First-principles data

compound  system  functional  remark  result
1,2,4-triazole adsorbed on bare θ-TaN(0001), ending in Ta  not dissociated, surface concentration 1.12E14 cm-2  r²SCAN+rVV10  the surface is metastable, as it has a lower form  slab deformation energy 0.24 eV; adsorbate contribution to the deformation energy 4.46 eV; interaction energy of the deformed adsorbate and surface -8.13 eV; non-local van der Waals contribution to the adsorption energy -0.55 eV
HCOOH adsorbate on a fluorinated α-Al₂O₃(0001) slab, 15.3 bridging F atoms/nm²  not dissociated, surface concentration 0.73E14 cm-2  r²SCAN+rVV10  -  slab deformation energy 0.02 eV; adsorbate contribution to the deformation energy 0.00 eV; interaction energy of the deformed adsorbate and surface -0.30 eV; non-local van der Waals contribution to the adsorption energy -0.14 eV; adsorption-induced change in zero-point energy 0.02 eV; harmonic wavenumber of the highest-frequency adsorbate mode 3693 cm^-1